Calculated properties

Compound	Space group	Case	Functional	Mean outward shift of the defect site's first shell of neighbours [Å]	Largest shift of a host atom [Å]
rhombohedral CuAl7	R-3m	neutral Al vacancy (VAl) (site 3 of 4), calculated in a cell of 32 atoms	PBE	-0.034	0.074